Calculated properties

Ru-Be compound RuBe (Pm-3m, No. 221)
functional: r2SCAN+rVV10
calculated band gap: 0.00 eV

yttrium nickelate (R-3, No. 148)
functional: r2SCAN+U
formation energy: -2.46 eV/atom